1. RbGaP2 (P21): r2SCAN shear modulus 20 GPa, Young's modulus (Y) 50 GPa
2. ordered In0.5Al0.5F3 (P312): r2SCAN r2SCAN electronic dielectric constant 2.17
3. YTiO3 (P21): HSE06, on the structure from r2SCAN+U, of the electrons alone, at long wavelengths HSE06 refractive index 2.445, birefringence at the HSE06 level 0.613
4. silicon phosphide(401) surface (C2/m): r2SCAN surface energy γ 0.72 J/m^2